GeSi5C5Sn [P3m1, No. 156] / r²SCAN / cell parameter a: 3.243 angstrom / unit cell dimension c: 16.61 angstrom / D_calc: 4.302 g/cm³ / average nearest-neighbor distance: 1.941 angstrom / shortest C–neighbor distance in the first coordination shell: 1.833 angstrom / d_max from C to its first coordination shell: 2.199 angstrom